{"formula": "(010) ZrTe₂ surface", "sg": "C2/m", "case": "5.8 Å thick", "xc": "vdW-DF3-opt1", "remark": "doubtful: it includes the strain energy of another functional's geometry", "surface energy γ [J/m^2]": 1.1}
{"formula": "(11-20) LiTl₂GaF₆ surface", "sg": "P-3m1", "case": "5.9 Å thick", "xc": "GGA-PBEsol", "electron affinity (EA) [eV]": 2.4}
{"formula": "InGaCrAlO₆", "sg": "R3", "xc": "HSE", "theoretical electronic band gap [eV]": 3.9}
{"formula": "YNiIn", "sg": "P31m", "case": "Ti_Y center, 1/9 substitution", "xc": "r2SCAN+SOC", "DOS within ~0.4 eV of E_F [states/eV per atom]": 0.662}
{"formula": "Hf3In", "sg": "P63/mmc", "xc": "TM", "DOS within ~0.4 eV of E_F [states/eV per atom]": 0.856}
{"formula": "Bi₂STeI₂", "sg": "Pm", "case": "2D form, thickness of 3 layers", "xc": "rVV10", "directional harmonic mean hole mass ⟨1/m_h*⟩⁻¹ [mₑ]": 1.051}
{"formula": "(110) ScTiO surface", "sg": "P4/nmm", "case": "8.9 Å thick", "xc": "GGA-PBEsol", "workfunction [eV]": 3.1}
{"formula": "K₄Ta₃BiO₁₂", "sg": "Im-3m", "case": "Ti_Ta center, 1/6 substitution", "xc": "r2SCAN+D3(BJ)-ATM", "remark": "doubtful", "cell spin magnetic moment [μ_B]": 0.188, "maximum spin magnetic moment on a single atom [μ_B]": 0.022}
{"formula": "(11-20) Ti₂InN surface", "sg": "R3m", "case": "6.1 Å thick", "xc": "r²SCAN", "DOS within ~0.2 eV of E_F [states/eV per atom]": 0.591}
{"formula": "Zr₆VGa₂", "sg": "P-62m", "xc": "vdW-DF3-opt2", "DOS within ~0.2 eV of E_F [states/eV per atom]": 1.027}
{"formula": "AgCu2", "sg": "I4/mmm", "xc": "vdW-DF-C09", "volume per atom [A^3/atom]": 13}
{"formula": "SrCaNI", "sg": "P-6m2", "case": "neutral v_N center, 32-atom simulation cell, with respect to the elemental phases", "xc": "vdW-DF-cx", "remark": "doubtful: it includes the strain energy of another functional's geometry", "formation energy E_f [eV]": 4.1}
{"formula": "YMo₂W₂Cu₃O₁₂", "sg": "C2/m", "xc": "HSE", "net magnetic moment μ [μB/atom]": 0.2}
{"formula": "(110) xenotime-type ScAsO₄ surface", "case": "9.5 Å thick", "xc": "SCAN", "electron affinity (EA) [eV]": 4.3}
{"formula": "Ca₂Al₂O₅", "sg": "Ima2", "xc": "DSH", "theoretical widest gap in the density of states around E_F [eV]": 7.056, "theoretical E_gap (HOMO-LUMO) [eV]": 7.056}
{"formula": "(100) Zr₄Ag₃ surface", "sg": "I4/mmm", "case": "5.0 Å thick", "xc": "LDA", "workfunction [eV]": 3.3}
{"formula": "Ti₄CO₅", "sg": "C2/m", "xc": "HSE", "theoretical electronic band gap [eV]": 0.0}
{"formula": "Sn2ZnO3", "sg": "Pmmn", "case": "neutral O vacancy (next to 3 Sn and 1 Zn), 24-atom cell", "xc": "HSE", "theoretical widest gap in the density of states around E_F [eV]": 0.707, "theoretical E_gap (HOMO-LUMO) [eV]": 0.707}
{"formula": "(100) Ti₅In₂Bi surface", "sg": "I4/mmm", "case": "6.3 Å thick", "xc": "vdW-DF3-opt2", "remark": "doubtful: it includes the strain energy of another functional's geometry", "surface energy γ [J/m^2]": 1.5}
{"formula": "(110) Pt₂Pd₃Cu surface", "sg": "P4/mmm", "case": "7.8 Å thick", "xc": "optB88-vdW", "theoretical electronic band gap [eV]": 0.0}
{"formula": "Sc₄Ni₃Sn", "sg": "C2/m", "xc": "HSE", "theoretical electronic band gap [eV]": 0.0}
{"formula": "(11-20) Sr₆Pt₂Au surface", "sg": "P-31m", "case": "3.7 Å thick", "xc": "r²SCAN", "DOS within ~0.2 eV of E_F [states/eV per atom]": 0.588}
{"formula": "(10-10) Hf₃Au₂CuAl₃ surface", "sg": "P-62m", "case": "11.6 Å thick", "xc": "PET-MAD-S 1.6 (machine-learned potential)", "surface energy γ [J/m^2]": 2.0}
{"formula": "Zr₈Ga₄B₃C", "sg": "R-3m", "xc": "PET-OMAD-S (machine-learned potential)", "volume per atom [A^3/atom]": 17}